Calculated properties

With r2SCAN+rVV10 and r2SCAN, we obtain for rhombohedral BSeF (space group R3m) (remark: signs depend on the cell's orientation) a d15 of -13.5 pC/N, a d22 of -2.7 pC/N, a d31 of -0.8 pC/N and a d33 of -10.8 pC/N. With r2SCAN, we obtain for rhombohedral Ag3Sc3TiSe8 (space group R-3m) an ε(0) of 49.9.